Formula & Space group & System & Functional & Remark & Result \\
\hline
B substituting for one Ti atom at a depth of 0.8 Å in Si/Ti-terminated TiSi(210) & - & b < c < a setting, B moves off the lattice site on relaxation & rev-vdW-DF2 & - & B height above the topmost atoms of the clean surface -1.48 Å; B off-centering distance 1.44 Å; shortest B–Si distance 2.11 Å; shortest B–Ti distance 2.19 Å; net Bader charge of B -1.31 e; largest host-lattice atomic displacement u$_{max}$ 0.32 Å \\
NbSi$_2$ & P6$_2$22, no. 180 & dissolved V, rich limits from the elemental reference phases or the onset of spontaneous vacancy formation, neglecting secondary compound phases & DFT-r2SCAN & not checked against measurements & Nb-rich equilibrium activation enthalpy of interstitial diffusion, with its most stable site as the zero of energy 3.89 eV; Si-rich equilibrium activation enthalpy of interstitial diffusion, with its most stable site as the zero of energy 5.50 eV \\
alpha-quartz SiO2 & P3221 & S on O's site next to interstitial F, charge 0, spin 1/2, about C1 symmetry, nucleus: O with 2 Si at 1.60 to 1.61 Å, 2.65 Å from the atom with the most spin & DFT-HSE06 & - & ¹⁷O Fermi contact term -49.0 MHz; ¹⁷O anisotropic hfi parameter (A∥ − a)/2 -9.26 MHz; ¹⁷O NQCC -5.54 MHz; η$_Q$ 0.16; local spin population from Voronoi analysis 0.063 electrons; atomic s spin population ρ$_s$ (PAW sphere) 0.006 electrons \\
GB diffusion of N in bcc Mo (along the Σ5(210)[001] STGB) & - & - & DFT-PBEsol & the same calculation in r2SCAN missed its lab check; may depend on the cell's width & energy barrier for interstitial nitrogen migration parallel to [001] 0.98 eV \\
protonolysis reaction Co(CH$_2$CHCH$_2$)(CO)$_3$(g) + HI(g) → CoI(CO)$_3$(g) + CH$_3$CHCH$_2$(g) & - & - & PW6B95-D3(BJ)//ωB97X-D3(BJ) & the same calculation in ωB97M-V missed its lab check on transition metals' reaction enthalpies & enthalpy change from reactants to products at 298 K -104.7 kJ mol⁻¹ \\
β-Si$_3$N$_4$ & - & V$_{N}$–O$_{N}$ center, at N sites with 3 Si neighbors (average 1.73 Å) and 3 Si neighbors (average 1.74 Å), spin moment 0 μB in the 0 charge state and 1 μB in the -1 charge state, with the -1 charge state in a metastable structure & DFT-HSE06 & such values missed their lab check & free-to-bound emission linewidth at 0 K (hole capture in charge state -1) 0.59 eV \\
wurtzite Al$_{0.86}$Sc$_{0.14}$N(0001) capacitor with short-circuited Ir(111) electrodes & - & 8 cation layers thick, ordered alloy with minority cations in zigzag chains, fcc Ir strained to match the film, abrupt interfaces, single domain & LDA on r²SCAN+rVV10 geometries & not checked against measurements & out-of-plane electric field in the film (negative when opposite to the polarization) 1.6 MV/cm \\
baddeleyite-type HfO$_2$ & - & N$_{i}$–Nb$_{Hf}$ center, charge +1, spin 1/2, about C1 symmetry, nucleus: O with 1 Nb at 1.98 Å and 2 Hf at 2.10 to 2.14 Å, 2.9 Å from the atom with the most spin & DFT-HSE06 & this charge is never the stable one & principal component of A(¹⁷O) with the smallest absolute value -0.78 MHz; principal component of A(¹⁷O) with the second-largest magnitude -1.87 MHz; ¹⁷O A-tensor eigenvalue of largest magnitude -9.01 MHz; core correction A$_{1c}$ to the ¹⁷O Fermi-contact hyperfine coupling 1.52 MHz \\
ZnGaInO$_4$ & - & recoiling O atom, layered, Ga/Zn-ordered structure, axes b < a < c, bonded to 2 Ga and 2 Zn, 182-atom cell at 0 K, kicked about 3° off [010], 33° from pointing at a bonded neighbour, on a line that passes 0.2 Å from the O atom 3.3 Å ahead, one trajectory after a recoil of 17.2 eV & PBEsol on r²SCAN geometries & not checked against measurements; may be off, as a trajectory didn't conserve energy well; may depend on the k-points and the cell's size & highest potential energy of any trajectory frame, referenced to the ideal crystal 11.62 eV \\
nitrided SiO2 on the polar faces of 4H-SiC & - & C atom (bonded to 1 H at 1.09 Å and 3 Si at 1.99 to 2.02 Å; 2.9 Å from the defect's centre; 0.9 Å into the amorphous SiO2 from the interface at the Si face (0001) of 4H-SiC) at interstitial H (charge -1; 0.7 Å into the amorphous SiO2 from the interface at the Si face (0001) of 4H-SiC) in a stack & r²SCAN ΔSCF on HSE06 geometries & atoms' shifts narrowly missed their lab check; one small model of the interface; includes this model's interface dipole & C 1s binding energy shift with respect to the average in the interior of defect-free 4H-SiC -0.72 eV \\
[Ce(C$_4$H$_5$O$_6$)(H$_2$O)$_6$]³⁺ complex in water & - & dodecahedral, singlet, ligand bound by 1 alcohol O and 1 carboxyl O, protonated at alcohol O and carboxyl O ×2; ligand, in any protonation state: L-tartrate & B3LYP-D4/C-PCM with no outer waters & - & internuclear distance between the most positively charged H and the O bonded to it 0.972 Å; zero-point energy 651.3 kJ mol⁻¹; CN(Ce) 8 \\
hexagonal La$_2$O$_3$ & P$\bar{3}$m1, no. 164 & H$_{i}$–Y$_{La}$ center, charge 0, spin 1/2, about Cs symmetry, nucleus: La with 7 O at 2.36 to 2.76 Å, 4.81 Å from the atom with the most spin, mean of 2 alike & DFT-HSE06 & this charge is never the stable one & local spin population from Voronoi analysis 0.004 electrons; p-projected spin magnetization within the atom's PAW sphere 0.001 electrons; N$_d$↑ − N$_d$↓ in the atom's PAW sphere 0.001 electrons; f-electron spin density integrated over the atomic PAW sphere 0.001 electrons \\
NiSi thermal ALD (Ni(CH$_2$CHCH$_2$)$_2$ pulse, then SiH$_3$CH$_3$ pulse) on the Ni/Si-terminated (010) face of NiSi, axes b < a < c & - & doses: 10 Pa for 2 s then 100 Pa for 10 s, with 5 s purges & a mean-field microkinetic model on RPBE//rev-vdW-DF2 (worse than guessing on published processes) & this model missed its lab check; growth from the precursor alone may be false; the precursor already loosens a ligand as it lands; the model has no sink for the precursor's carbon, so any that stays limits growth; saturation is unsure, as dense layers rebuild the surface; self-limited growth, with solid C favoured; the amount may depend on the film's assumed reach; the precursor alone deposits more if its residues can form a compound & net growth per cycle (GPC) of Ni at 200 °C 5.7 atoms/nm²; net growth per cycle (GPC) of Si at 200 °C 4.2 atoms/nm² \\
interstitial C near the interface of Al2O3 on 4H-SiC(0001) & - & 4.0 Å into the amorphous Al2O3 from interface 2, the C face, (000-1), of 4H-SiC against Al2O3, bonded to 1 Al + 2 O at charge +2, bonded to 5 Al at charge -4, Fermi level at the VBM of 4H-SiC, against graphite & DFT-HSE06 & one site in one model; not converged with the cell's size; not checked against measurements & defect formation energy in charge state +2 1.40 eV; defect formation energy in charge state +1 2.48 eV \\
aqueous-phase HF attack cleaving the Ti–N linkage of the Ti(OH)$_3$-NH$_2$ cluster representing an oxidized titanium nitride surface & - & 3 extra explicit H2O, [etchant] = 1 M, incoming ligand coordinates to the metal first & r²SCAN-D4/SMD//B3LYP-D4 & this method missed its lab check; includes the metal's uptake of water; the metal may hold too few waters & ΔG$_{TS1}$ relative to the sum of the isolated reactants (Ti–F bond making, T = 25 °C) -2.1 kJ mol⁻¹ \\
reaction Co(CH3N(CH2)CH2CH2N(CH3)CH3)* → Co* + CH3N(CH2)CH2CH2N(CH3)CH3* on Al/Co-terminated CoAl(110) precovered with 2.2 I per nm² & - & supercell area of 0.91 nm² & RPBE//rev-vdW-DF2 & this method puts whole depositions too far uphill & reaction energy at infinite separation of the adsorbed species 0.73 eV \\